[LDA] antipolar orthorhombic (Pbca) Hf0.5Zr0.5O2 with Al on 3.12% of the cation sites, Sc on 3.12% of the cation sites and compensating vacancies on 1.56% of the O sites, stress-free, one quasi-random Hf15Zr15AlScO63 cell (remark: not checked against measurements): pseudocubic short-axis length = 4.960 Å, pseudocubic lattice parameter bpc, with apc ≤ bpc ≤ cpc = 5.013 Å, max(apc, bpc, cpc) = 5.176 Å
[ωB97M-V with measured sublimation enthalpies] overall reaction WF6(g) + 6 Zn(C2H5)2(g) → W(s) + 6 Zn(C2H5)F(g) + 6 C2H4(g) + 3 H2(g) (remark: this method missed its lab check): enthalpy of reaction at 298 K = 3.47 eV
[HSE06 on r2SCAN geometries] amorphous ternary oxide containing gallium and zinc in a mole ratio of 5 to 1, O atom (bonded to 3 Ga; 2.63 Å from the defect) at interstitial H (charge -1; as H on metal; nearest metals Ga at 1.6 Å, Ga at 2.3 Å, Ga at 2.6 Å, Ga at 3.0 Å and Ga at 3.2 Å) (remark: such values missed their lab check; a learned potential made the glass; usually not the lowest form at this charge): nuclear quadrupole coupling constant C_Q of ¹⁷O = 6.25 MHz
[HSE06 (relaxed in HSE06)] an O vacancy holding one H in amorphous In-Ga-Sn-Zn oxide (In:Ga:Sn:Zn = 2:1:1:2), Fermi level at the conduction band minimum, against ½O2 and ½H2 (remark: a learned potential made the glass; not checked against measurements): site-to-site standard deviation of the formation energy in charge state +1 = 0.48 eV
[rev-vdW-DF2] 5-atom Mn cluster on the clean buckled-dimer Si(100)-p(2×2) surface, unreacted on the surface (remark: the same calculation in r2SCAN+rVV10 missed its lab check; an atom lies within the surface; may include a change of the surface itself; the flat form isn't level): flat-lying to heaped or upright conversion energy = 0.63 eV
[r2SCAN+rVV10] hydroxyl-covered (0001) face of alpha-Al2O3 with 15.3 bridged OH groups/nm², band of the O-H stretch of hydrogen-bonded OH bonded to two Al and Ru (the lower in wavenumber of 2 such; one mode per cell) at the reacting site after the step O-H* + Ru(EtCp)2 → O-Ru(EtCp)* + EtCpH, 1.4 nm² per periodic cell (remark: such values missed their lab check in r2SCAN+rVV10; the product may have lower forms): harmonic frequency = 3508 cm-1, harmonic band position after H → D exchange = 2554 cm-1
[rev-vdW-DF2] bare rhodium (111) substrate, band of the Rh-O stretch of O bonded to C and Rh (one mode per cell) at the reacting site after the step CoCp(CO)2 → Co(C5H5)(CO)* + CO*, 1.0 nm² per periodic cell (remark: the product may have lower forms): mean internuclear distance r of the bonds taking part in the stretch = 2.205 Å
[r2SCAN ΔSCF on r2SCAN+rVV10 geometries] Ge(100)-(2×1) slab with one OH at the same end of every dimer in a row and one H at the opposite end, Al atom (in C2H6Al; bonded to 2 C, and to 2 O of the surface) of the adsorbed product of the step O-H* + AlMe3 → O-AlMe2* + CH4, 0.78 nm⁻² coverage (remark: its lab check passed, but had no case like this; its calibration, in a metal, may not carry over; the product may have lower forms): Al 2p3/2 binding energy (referenced to the vacuum level of the adsorbate-free surface, calibrated to one measured line) = 77.33 eV
[rev-vdW-DF2] α-cristobalite SiO2(101) with 4.9 single silanols per nm², band of the rock of CH3 bonded to Si (the 2nd highest in wavenumber of 3 such; one mode per cell) at the reacting site after the step O-H* + SiMe3(OEt) → O-SiMe2(OEt)* + CH4, 1.6 nm² cell (remark: such values missed their lab check in r2SCAN+rVV10; the product may have lower forms): harmonic frequency = 719 cm-1
[ωB97M(2) with measured sublimation enthalpies and rev-vdW-DF2's formation energy of the solid] reaction Ni(tmeda)Cl2(g) + 8/3 SiH3CH3(g) → NiSi2(s) + tmeda(g) + 2/3 SiHCl3(g) + 4/3 C2H4(g) + 5 H2(g), tmeda: tetramethylethylenediamine (remark: the same calculation in ωB97M-V missed its lab check): enthalpy of reaction at 298 K = 0.85 eV
[r²SCAN] Ti2AlC [P63/mmc], palladium diffusion via vacancies, replacing aluminum, with an aluminum-site vacancy as its partner (remark: this method missed its lab check): activation energy of diffusion at a fixed vacancy concentration = 0.72 eV
[r²SCAN] titanium monosilicide [Pnma], Co_Ti, chemical potentials bounded by the elemental phases or spontaneous vacancy formation, competing compounds not considered (remark: not checked against measurements): heat of solution of bulk cobalt at the Ti-rich limit = 2.66 eV, heat of solution of bulk cobalt at the Si-rich limit = 1.05 eV
[PBEsol] bare ruthenium (0001) substrate, band of the skeletal bend at C bonded to O and W (mixed with the skeletal bend at C bonded to O, two Ru and W; skeletal bend at W bonded to five C and four Ru; the lower in wavenumber of 2 such; 2 modes per cell) at the reacting site after the step W(CO)6 → W(CO)5* + CO*, 1.0 nm² per periodic cell (remark: not checked against measurements; the product may have lower forms): per-cell infrared absorption intensity for light polarized normal to the surface = 0.5 km/mol
[r2SCAN+rVV10] saturated AlN(10-10) with one Al–NH2 bond per topmost Al and one N–H bond per topmost N, band of the N-H stretch of weakly hydrogen-bonded NH bonded to three Al (2 modes per cell) at the reacting site before the step N-H* + SiMe3(NMe2) → N-SiMe3* + HNMe2, 0.9 nm² per periodic cell (remark: not checked against measurements): per-cell infrared absorption intensity for light polarized normal to the surface = 32 km/mol
[HISS + one-dimensional multiphonon theory with HSE06 coupling] zinc-blende ZnTe, Sn_Zn, total magnetic moment 0 μB for q = +2 and 1 μB for q = +1 (remark: other routes probably dominate; depends on where the coupling is taken; such values missed their lab check badly, and real capture can be far faster): direct nonradiative multiphonon hole capture cross section at T = 300 K, initial charge state +1 = 4.6e-23 cm²
[ωB97M-V/SMD//B3LYP-D4] Si-Si bond scission of the silicon model cluster SiH3-SiH3 by F⁻ in water, associative pathway, 4 additional explicit waters, etchant concentration 1 mol/L (remark: this method missed its lab check; no saddle was found, so a constrained structure stands in for it): electronic energy of the second transition state (Si–Si bond breaking) with respect to the isolated reactants = 42.4 kJ/mol, electronic energy of the third transition state (formation of the Si–O bond) with respect to the isolated reactants = 38.0 kJ/mol
[PBEsol ΔSCF on r2SCAN+rVV10 geometries] hydroxylated wurtzite ZnO(0001), with 5.6 bridging OH per nm², surface Zn atom (bonded to 4 O, and to O of the adsorbate; 1.1 Å below the adsorbate-free surface's top heavy atom) beside the adsorbed product of the step OH* + H2O2 → OOH* + H2O, coverage 0.92 per nm² (remark: the slab has an unscreened polarization field; the slab's own field lowers the top's lines by roughly 0.2 eV against the substrate's; its calibration, in a metal, may not carry over; the product may have lower forms): Zn 2p3/2 binding energy (referenced to the vacuum level of the adsorbate-free surface, calibrated to one measured line) = 1024.28 eV
[RPBE//r2SCAN+rVV10] Mo(110) with an adatom, reaction Mo* + 2 CO(g) → Mo(CO)2(g) at the added Mo atom (originally bonded to 4 Mo), 1.75 nm² cell (remark: not checked against measurements): net reaction energy per atom removed = 1.90 eV
[r²SCAN] an extra Ag atom in amorphous LaAlO3, mean over cells' lowest sites (remark: not checked against measurements; a learned potential made the glass): transition level (+/-) above Ev = 3.06 eV
[PBEsol ΔSCF on r2SCAN+rVV10 geometries] amorphous HfO2 surface at a coverage of 6.7 F atoms per nm², O atom (bonded to C, and to Hf of the surface; accepting an H bond from O) of intact adsorbed hexafluoroacetylacetone (enol), 0.84 nm⁻² coverage (remark: not checked against measurements; one small patch, and a learned potential made the glass; the surface is metastable, as it has a lower form; a bond of the surface opens): O 1s chemical shift relative to O bonded to C in gas-phase Hhfac = -1.68 eV
[r²SCAN] a-In–Ga–Zn–O with cation ratio In:Ga:Zn = 1:4:1, Ga atom (bonded to 4 O; 3.33 Å from the defect) at an O vacancy holding one H (charge -1; as H on metal; the missing O was bonded to 2 Ga; nearest metals Ga at 1.9 Å, Ga at 2.3 Å, Zn at 2.6 Å, Ga at 2.9 Å and Zn at 3.0 Å) (remark: not checked against measurements; a learned potential made the glass; metals trap two of the electrons, and in HSE06 such forms are almost never as stable as charge +1; without the cell's charged background, about 0.2 eV higher per unit of positive charge; with the core hole its sign may differ): initial-state ΔBE(Ga 1s) vs. the Ga mean in the defect-free film = -0.07 eV, initial-state chemical shift of the Ga 1s XPS binding energy from the same atom's defect-free value = -0.04 eV
[HSE06] 4H-SiC [P63mc], B on Si's site next to Ge on Si's site, 4H polytype, charge 0, spin 1/2, on the hexagonal site of Si and the hexagonal site of Si, about C1 symmetry, nucleus: Si with 4 C at 1.86 to 1.89 Å, 1.86 Å from the atom with the most spin, the higher in isotropic coupling's size of 2 such (remark: the isotropic part lacks core polarization): smallest-magnitude principal value of the ²⁹Si hyperfine tensor = 25.8 MHz, middle principal silicon-29 HFC value by magnitude = 26.5 MHz, ²⁹Si principal hyperfine coupling constant of largest magnitude = 28.3 MHz
[ωB97X-D3(BJ)] gaseous WCl5(OtBu)⁻, doublet, anion of: (tert-butoxo)pentachlorotungsten: smallest tungsten–chlorine internuclear separation (central atom to ligand) = 2.330 Å, longest W(center)–Cl(ligand) distance = 2.395 Å, distance between W and O = 1.799 Å, smallest Cl–W–Cl bond angle = 87 °, largest Cl–W–Cl bond angle = 178 °, smallest angle between W–Cl and W–O bonds at the same W atom = 88 °
[r²SCAN] amorphous ternary oxide containing indium and zinc in a mole ratio of 2 to 1, O atom (bonded to 3 In; 3.76 Å from the defect) at an O vacancy (charge +2; the missing O was bonded to 3 In; nearest metals In at 2.4 Å, In at 2.5 Å, Zn at 2.8 Å, In at 3.2 Å and In at 3.4 Å) (remark: such values missed their lab check; a learned potential made the glass): nuclear quadrupole coupling constant C_Q of ¹⁷O = 4.38 MHz, asymmetry parameter η of the electric field gradient tensor = 0.51